compound & case & functional & remark & isotropic ⁹¹Zr hyperfine coupling a [MHz] \\
\hline
m-zirconium(IV) oxide & Ag$_\text{Zr}$, charge +2, spin 1/2, about C1 symmetry, nucleus: Zr with 7 O at 2.03 to 2.28 Å, 2.17 Å from the atom with the most spin & PBEsol on HSE06 geometries & a lower, rearranged state exists; the isotropic part is numerically unsure by about 3 MHz; the isotropic part lacks core polarization & 8.62 \\